DFT results

| Compound | Symmetry | Method | C_abs/V of a small sphere in water (400–700 nm) [μm²/μm³] | C_abs/V of a small sphere in water (700–1350 nm) [μm²/μm³] |
|---|---|---|---|---|
| Ca₄YZn₅ | P4/mmm, #123 | r2SCAN | 27 | 7.8 |
| Ti₃Se₂S₄ | P3m1, #156 | r²SCAN+rVV10 | 16 | 3.4 |
| Ba₂Au₆SnSi | R3̄m, #166 | r2SCAN | 25 | 5.9 |
| Ti₂VCo₃ | P3̄m1, #164 | r2SCAN | 7.1 | 5.2 |
| Nb₅Mo | Cmmm, #65 | r2SCAN | 12 | 4.2 |
| CuAu₆Sn | C2/m, #12 | r2SCAN | 23 | 2.5 |
| TiZnAl₆ | P4/mmm, #123 | r2SCAN | 7.1 | 2.3 |
| TaNb₂ | I4/mmm, #139 | r2SCAN | 14 | 4.4 |